Calculations on olivine-type Mg2SiSe4 with DFT (r2SCAN) yield a lattice thermal conductivity in its best direction at 300 K by the Boltzmann equation in r2SCAN of 3.96 W/(m K).
With DFT (r2SCAN), we obtain for Sr2ZnO3 in C2/c, #15 a lattice thermal conductivity along a at 300 K by the Boltzmann equation in r2SCAN of 1.60 W/(m K), a lattice thermal conductivity along b at 300 K by the Boltzmann equation in r2SCAN of 2.13 W/(m K), a lattice thermal conductivity along c at 300 K by the Boltzmann equation in r2SCAN of 2.18 W/(m K), a free path beyond which half of the heat is carried at 300 K by the Boltzmann equation in r2SCAN of 18.5 nm, a mean lattice thermal conductivity with one isotope of each element at 300 K by the Boltzmann equation in r2SCAN of 1.98 W/(m K) and a share of the heat-carrying phonons' scattering that is by four-phonon collisions at 300 K by the Boltzmann equation in r2SCAN of 13.9 %.
Calculations on Y5Re2O12 in C2/m, #12 (gap: own, wavelength: 365, period: 100, width: 30, height: 150) with r2SCAN, with independent particles yield a film's refractive index n at 365 nm of 2.45 and a film's extinction coefficient k at 365 nm of 0.21.
Calculations on LiAlMo2O8 in P-1 with HSEsol yield a calculated least direct gap of 5.35 eV, a calculated band gap with spin-orbit coupling of 5.26 eV, a density of 4.02 g/cm³ and an energy above competing phases of 2 meV/atom. Experiment gives it a density of 3.9 g/cm³ (single crystal).
With r2SCAN+U+rVV10, we obtain for MgFeBr4 in P-1, #2 (temperature: 300) a share of the heat-carrying phonons' scattering that is by four-phonon collisions at 300 K by the Boltzmann equation in r2SCAN+U of 7.6 % and a free path beyond which half of the heat is carried at 300 K by the Boltzmann equation in r2SCAN+U of 13.1 nm.
Calculations on ScAg2In4 in I4/mmm with DFT (r2SCAN) yield a mean ε2 of the transitions between bands from 800 to 2500 nm of 45.0, a mean absorption of a small sphere in water from 700 to 1350 nm of 4.1 μm² per μm³ and a mean absorption of a small sphere in water from 400 to 700 nm of 10.7 μm² per μm³.
Calculations on the (001) surface of Ca3RhC4 in C2/m with PET-MAD yield an adsorption energy of whole H2O by a learned potential, which relaxed the structures of -1.17 eV.
With phonons at Γ and the response to a field (r2SCAN), we obtain for magnesium tetraboride in Pnma, #62 a static permittivity, as AMSET was given it of 21.9 and a polar phonon's effective energy of 37 meV.
Calculations on lead bromochloride in Pnma, #62 with r2SCAN+rVV10 yield a density of 6.58 g/cm³, an energy above competing phases of -18 meV/atom and a cohesive energy of 3.24 eV/atom.
With hybrid DFT (HSE06), we obtain for iron(II) dithionate in P-1, #2 a scattering efficiency of the strongest Raman line above 50 cm⁻¹ in HSE06 of 73.0 10⁻⁹ per cm and steradian, a scattering efficiency of all the Raman lines above 50 cm⁻¹, longitudinal ones aside, in HSE06 of 377.2 10⁻⁹ per cm and steradian, a share of the strongest Raman line in the spectrum's area, in HSE06 of 19 % and a highest vibration at Γ, without the longitudinal shift, in HSE06 of 1261 cm⁻¹.
With DFT (r2SCAN), we obtain for the (113) surface of MgZr3Pd12 in P4/mmm a surface energy of 1.85 J/m2.
Calculations on Mg3Ni2Ge in Fd-3m, #227 with DFT (r2SCAN) yield a density of 4.74 g/cm³, an energy above competing phases of -2 meV/atom, a cohesive energy of 3.35 eV/atom and a states at Fermi level of 0.49 per eV per atom.
Calculations on VFeCoGa in F-43m, #216 with DFT (r2SCAN) yield a largest atomic moment of 1.79 μB, a magnetisation of 0.00 T and a size of the spin polarisation at Fermi level of 0.00 %.
With DFT (r2SCAN), we obtain for NbPd7 in C2/m, #12 a bulk modulus of 197 GPa.
With r2SCAN+U+rVV10, we obtain for bismuth dioxide in C2/c, #15 a lattice thermal conductivity in its best direction at 300 K by the Boltzmann equation in r2SCAN+U of 6.58 W/(m K) and a rise in the lattice thermal conductivity in r2SCAN+U with dispersion forces at 300 K with one isotope of each element of 0.00 %.
Calculations on InGaO2 in Ima2, #46 (temperature: 300, grain: 20) with hybrid DFT (HSE06) yield a lattice thermal conductivity along c at 300 K by the Boltzmann equation in HSE06 of 1.37 W/(m K).
Calculations on MgInF5 in C2/c, #15 with DFT (r2SCAN) yield a density of 3.89 g/cm³, an energy above competing phases of 137 meV/atom and a cohesive energy of 4.31 eV/atom.
Calculations on ZnGeAsP in I212121 with Boltzmann equation in r2SCAN yield a share of the lattice thermal conductivity that is tunnelling between modes at 300 K by the Boltzmann equation in r2SCAN of 0.43 %, a ratio of the best direction's lattice thermal conductivity to the worst's at 300 K by the Boltzmann equation in r2SCAN of 1.05, a lattice thermal conductivity in its worst direction at 300 K by the Boltzmann equation in r2SCAN of 22.28 W/(m K), a mean width of the phonons, as a share of their frequency, at 300 K by the Boltzmann equation in r2SCAN of 0.74 % and a mean lattice thermal conductivity in r2SCAN at 300 K of 22.66 W/(m K).
Calculations on the PdSnAs (010) surface in P2_1/c, #14 with DFT (r2SCAN) yield a work function of 4.68 eV.
With DFT (r2SCAN), we obtain for Sc3SiN in Cmcm, #63 a volume of 16.4 Å³/atom.
Calculations on CeThN2 in R-3m, #166 with DFT (r2SCAN) yield a calculated band gap of 0.00 eV.
With Boltzmann equation in PET-MAD, on a structure that the potential relaxed and DFT didn't, we obtain for NaPN2 in I-42d, #122 (temperature: 300) a share of the lattice thermal conductivity that is tunnelling between modes at 300 K by the Boltzmann equation in a learned potential of 2.59 %, a share of the heat-carrying phonons' scattering that is by four-phonon collisions at 300 K by the Boltzmann equation in a learned potential of 9.0 %, a free path beyond which half of the heat is carried at 300 K by the Boltzmann equation in a learned potential of 49.5 nm, a lattice thermal conductivity along a at 300 K by the Boltzmann equation in a learned potential of 16.39 W/(m K), a lattice thermal conductivity along b at 300 K by the Boltzmann equation in a learned potential of 16.39 W/(m K) and a lattice thermal conductivity along c at 300 K by the Boltzmann equation in a learned potential of 11.30 W/(m K).
Calculations on Ba3Ir(CN)3 in P6_3/m, #176 (temperature: 600, carriers: holes, doping: 19) with DFT (r2SCAN) yield a longitudinal modulus, as AMSET was given it of 84 GPa.
Calculations on the SrPd4Si2 (130) surface in Cmmm, #65 with DFT (r2SCAN) yield a surface energy of 1.14 J/m2.